Computed values

With r2SCAN+rVV10, we obtain for the neutral Va_{Ni} defect in HfNi4Au (F-43m) (24-atom cell) a DOS near EF (about ±0.4 eV) of 0.772 states/eV per atom.